First-principles data

m-HfO2, point defect Mn_Hf, charge 0, spin 3/2, about C1 symmetry, nucleus: Hf with 7 O at 2.05 to 2.27 Å, 3.29 Å from the atom with the most spin; HSE06 (remark: hardly checked against measurements for such a metal; the isotropic part lacks core polarization); Hf-177 isotropic HFCC: 4.62 MHz; b(¹⁷⁷Hf) in A∥ = a + 2b: 0.32 MHz